Computed values

Within rigid-ion Morse (force field), cubic BaZrO<sub>3</sub> (Pm-3m, cubic) (-3% biaxial strain in (110), no Poisson relaxation) is found to have a strain energy E<sub>s</sub> of 39.18 meV per atom and an avg. in-plane stress (+ = tension) of -15.36 GPa.

PtO2 (Pa-3) (+1.2% biaxial strain in the (111) plane) was studied in DFT (r2SCAN), where its strain energy E<sub>s</sub> equals 4.651 meV per atom and its avg. in-plane stress (+ = tension) equals 6.547 GPa.

ordered Mg<sub>0.5</sub>Zn<sub>0.5</sub>S (Pmc2<sub>1</sub>, orthorhombic) (uniaxial ε_[010] = -3.6%, ε<sub>⊥</sub> = 0) was studied in PET-OMAD-S+D3(BJ) (machine-learned potential), where its strain energy E<sub>s</sub> equals 8.509 meV per atom and its uniaxial tensile stress (negative in compression) equals -3.758 GPa.

HfSnS<sub>2</sub>Te<sub>2</sub> (Imma, orthorhombic) (+2.4% biaxial strain in (001), no Poisson relaxation) was studied in PET-MAD-S 1.6 (machine-learned potential), where its strain energy E<sub>s</sub> equals 8.045 meV per atom and its avg. in-plane stress (+ = tension) equals 1.842 GPa.

CoB (Pnma, orthorhombic) (+0.75% (100) biaxial strain) was studied in PET-MAD-S 1.6 (machine-learned potential), where its strain energy E<sub>s</sub> equals 1.257 meV per atom and its avg. in-plane stress (+ = tension) equals 3.694 GPa.

La2PdPtGe2N2 (P-4m2) (+0.8% uniaxial strain along [110]) was studied in PET-OMat-S (machine-learned potential), where its strain energy E<sub>s</sub> equals 0.412 meV per atom and its uniaxial tensile stress (negative in compression) equals 0.860 GPa.

Within PET-OMat-S (machine-learned potential), AcRuCoO6 (P312) (-3% biaxial strain in the (10-10) plane, other dimensions held) is found to have a strain energy E<sub>s</sub> of 21.84 meV per atom and an avg. in-plane stress (+ = tension) of -9.099 GPa.

Within rigid-ion Morse (force field), BaTi<sub>2</sub>O<sub>5</sub> (Pnma, orthorhombic) (uniaxial strain ε = +0.8% along [010]) is found to have a strain energy E<sub>s</sub> of 0.373 meV per atom and a uniaxial tensile stress (negative in compression) of 1.056 GPa.

Within EAM (force field), fcc Cu (uniaxial strain ε = -1.5% along [001]) is found to have a strain energy E<sub>s</sub> of 0.538 meV per atom and a uniaxial tensile stress (negative in compression) of -0.947 GPa.

Within PET-OMat-S+D3(BJ) (machine-learned potential), Au<sub>2</sub>CuAgIn<sub>4</sub>Te<sub>8</sub> (Amm2, orthorhombic) (+2% (001) biaxial strain) is found to have a strain energy E<sub>s</sub> of 2.885 meV per atom and an avg. in-plane stress (+ = tension) of 0.726 GPa.

Mg<sub>2</sub>ZnSe<sub>2</sub>Te (I-4m2, tetragonal) (under +1.12% shear between [100] and [001]) was studied in DFT (r2SCAN), where its strain energy E<sub>s</sub> equals 0.255 meV per atom and its tangential stress equals 0.265 GPa.

La<sub>5</sub>Y<sub>3</sub>Sb<sub>8</sub> (R-3m, rhombohedral) (+1.5% (0001) biaxial strain) was studied in PET-OMAD-S (machine-learned potential), where its strain energy E<sub>s</sub> equals 1.514 meV per atom and its avg. in-plane stress (+ = tension) equals 0.442 GPa.

Within MACE-MPA-0 (machine-learned potential), FeNi<sub>6</sub>Ge (P4/mmm, tetragonal) (uniaxial strain ε = +0.8% along [001]) is found to have a strain energy E<sub>s</sub> of 0.316 meV per atom and a uniaxial tensile stress (negative in compression) of 1.123 GPa.

VNiSi (Pnma) (+1.2% uniaxial strain along [001]) was studied in MACE-MPA-0 (machine-learned potential), where its strain energy E<sub>s</sub> equals 1.035 meV per atom and its uniaxial tensile stress (negative in compression) equals 2.288 GPa.

Ga<sub>3</sub>In<sub>4</sub>As<sub>4</sub>Sb<sub>3</sub> (R3m, rhombohedral) (+2% (0001) biaxial strain) was studied in DFT (r2SCAN), where its strain energy E<sub>s</sub> equals 8.499 meV per atom and its avg. in-plane stress (+ = tension) equals 2.300 GPa.

Within vdW-DF-cx, ordered Hf<sub>0.75</sub>Zr<sub>0.25</sub>O<sub>2</sub> (I-42m, tetragonal) (+2% (001) biaxial strain) is found to have a strain energy E<sub>s</sub> of 15.73 meV per atom and an avg. in-plane stress (+ = tension) of 11.03 GPa.

Sc<sub>4</sub>P<sub>2</sub>SbAsO<sub>16</sub> (Immm, orthorhombic) (uniaxial strain ε = -1.2% along [010]) was studied in SevenNet-l3i5 (machine-learned potential), where its strain energy E<sub>s</sub> equals 1.689 meV per atom and its uniaxial tensile stress (negative in compression) equals -4.314 GPa.

Within rev-vdW-DF2, Bi<sub>2</sub>Se (P-3m1, trigonal) (under +2.25% shear between [11-20] and [1-100]) (remark: doubtful: the k-mesh, or the interpolation on it, may be too coarse) is found to have a strain energy E<sub>s</sub> of 1.276 meV per atom and a tangential stress of 0.501 GPa.

ilmenite-type MnGeO<sub>3</sub> (-1.5% (0001) biaxial strain) was studied in rigid-ion Morse (force field), where its strain energy E<sub>s</sub> equals 6.498 meV per atom and its avg. in-plane stress (+ = tension) equals -6.715 GPa.

Within MACE-MPA-0 (machine-learned potential), HfZr3O8 (P1) (-0.75% biaxial strain in the (001) plane) is found to have a strain energy E<sub>s</sub> of 1.747 meV per atom and an avg. in-plane stress (+ = tension) of -3.189 GPa.

Within MACE-MPA-0 (machine-learned potential), Rh<sub>5</sub>Al<sub>3</sub> (Cmmm, orthorhombic) (+1% biaxial strain in (001), no Poisson relaxation) is found to have a strain energy E<sub>s</sub> of 3.923 meV per atom and an avg. in-plane stress (+ = tension) of 4.386 GPa.

β-UCdO<sub>4</sub> (uniaxial strain ε = +0.8% along [001]) was studied in BEEF-vdW, where its strain energy E<sub>s</sub> equals 0.648 meV per atom and its uniaxial tensile stress (negative in compression) equals 1.763 GPa.

Within MACE-MPA-0+D3(BJ) (machine-learned potential), a 2D sheet of ScSb<sub>3</sub>Se<sub>4</sub>Te<sub>2</sub> (+3% in-plane uniaxial strain perpendicular to the shortest lattice vector, other dimensions fixed) is found to have a strain energy E<sub>s</sub> of 4.567 meV per atom and a 2D uniaxial stress σ (positive in tension) of 1.662 N/m.

Within DFT (PBEsol), wurtzstannite Cu<sub>2</sub>CdGeS<sub>4</sub> (+0.5% (010) biaxial strain) is found to have a strain energy E<sub>s</sub> of 0.351 meV per atom and an avg. in-plane stress (+ = tension) of 0.662 GPa.

ordered Cd<sub>0.25</sub>Hg<sub>0.75</sub>S (R3m, rhombohedral) (uniaxial ε_[1-100] = +2.4%, ε<sub>⊥</sub> = 0) was studied in Stillinger-Weber (force field), where its strain energy E<sub>s</sub> equals 4.719 meV per atom and its uniaxial tensile stress (negative in compression) equals 2.486 GPa.

Within DFT (r2SCAN), SrBi<sub>2</sub>SnO<sub>6</sub> (R3, rhombohedral) (-1.6% (10-10) biaxial strain) is found to have a strain energy E<sub>s</sub> of -3.623 meV per atom and an avg. in-plane stress (+ = tension) of 0.201 GPa.

La<sub>2</sub>AsN (P4/mmm, tetragonal) (uniaxial strain ε = -1.2% along [110]) was studied in DFT (PBEsol), where its strain energy E<sub>s</sub> equals 1.859 meV per atom and its uniaxial tensile stress (negative in compression) equals -2.121 GPa.

ordered EuMg<sub>0.5</sub>Zn<sub>0.5</sub>Al<sub>3</sub> (C222, orthorhombic) (+3% (100) biaxial strain) was studied in PET-OMat-S (machine-learned potential), where its strain energy E<sub>s</sub> equals 13.58 meV per atom and its avg. in-plane stress (+ = tension) equals 3.214 GPa.

BaCu<sub>2</sub>O<sub>2</sub> (I4<sub>1</sub>/amd, tetragonal) (uniaxial ε_[100] = +2%, ε<sub>⊥</sub> = 0) was studied in rigid-ion Morse (force field), where its strain energy E<sub>s</sub> equals 1.774 meV per atom and its uniaxial tensile stress (negative in compression) equals 1.723 GPa.

CaGe<sub>2</sub>O<sub>5</sub> (P-1, triclinic) (+3% biaxial strain in (010), no Poisson relaxation) was studied in DFT (r2SCAN), where its strain energy E<sub>s</sub> equals 19.91 meV per atom and its avg. in-plane stress (+ = tension) equals 9.268 GPa.

Within PET-OMat-S (machine-learned potential), Y<sub>3</sub>SiN (Cmcm, orthorhombic) (+0.5% (001) biaxial strain) is found to have a strain energy E<sub>s</sub> of 0.435 meV per atom and an avg. in-plane stress (+ = tension) of 0.669 GPa.

TaMoNiAl (F-43m, cubic) (uniaxial strain ε = -0.75% along [001]) was studied in SevenNet-0 (machine-learned potential), where its strain energy E<sub>s</sub> equals 0.138 meV per atom and its uniaxial tensile stress (negative in compression) equals -0.401 GPa.